DFT results

r2SCAN-D4//ωB97X-D3(BJ) predicts that dissociative electron attachment to gas-phase GaCl(NH2) producing GaCl⁻ and NH2 (remark: not checked against measurements) has a 0 K thermochemical limit for the reaction of 1.09 eV.
r2SCAN-D4//ωB97X-D3(BJ) predicts that the gas-phase ion-pair formation e⁻ + Ga(O2CH) → Ga⁺ + O2CH⁻ + e⁻ (remark: not checked against measurements) has a 0 K thermochemical limit for the reaction of 7.49 eV.
r2SCAN-D4//ωB97X-D3(BJ) gives the gas-phase dissociative ionization e⁻ + InMe2(nBu) → InMe2⁺ + nBu + 2 e⁻ (remark: not checked against measurements) a 0 K thermochemical limit for the reaction of 8.14 eV.
ωB97M-V//ωB97X-D3(BJ) gives the gas-phase dissociative ionization e⁻ + MoO2Cl(OEt) → MoOCl(OEt)⁺ + O + 2 e⁻ (remark: not checked against measurements) a 0 K thermochemical limit for the reaction of 14.22 eV.